formula  symmetry  system  theory  remark  result
wurtzite GaN  P63mc  P on N's site next to a vacancy of N, charge +3, atom: P with 4 Ga at 2.17 to 2.25 Å, part of the defect  PBEsol ΔSCF on r²SCAN geometries  such values missed their lab check, which had only other elements  P 2p binding energy minus that of phosphorus substituting for gallium in charge state +2 -4.29 eV
Ge  -  substitutional silicon impurity neighboring a substitutional phosphorus impurity (SiGe–PGe), at the measured lattice, charge +1, atom: P with 1 Si at 2.35 Å and 3 Ge at 2.43 Å, part of the defect  HSE06 ΔSCF on r²SCAN geometries  such values missed their lab check, which had only other elements; one k-point can split like atoms by about 0.3 eV  P 2p binding energy minus that of phosphorus substituting for germanium in charge state +1 0.06 eV
InP  -  interstitial phosphorus (P_{i}), charge +1, atom: P with 2 P at 2.22 Å and 1 In at 2.46 Å, part of the defect  PBEsol ΔSCF on r²SCAN geometries  such values missed their lab check, which had only other elements; one k-point can split like atoms by about 0.3 eV  P 2p XPS chemical shift relative to the defect-free host 0.80 eV
zinc blende SiGe  -  hydrogen in an interstitial position neighboring germanium-site phosphorus (H_{i}–P_{Ge}), an ordered alloy, charge 0, atom: P with 3 Si at 2.31 Å, part of the defect  HSE06 ΔSCF on r²SCAN geometries  such values missed their lab check, which had only other elements; one k-point can split like atoms by about 0.3 eV  P 2p binding energy minus that of phosphorus substituting for germanium in charge state +1 -1.21 eV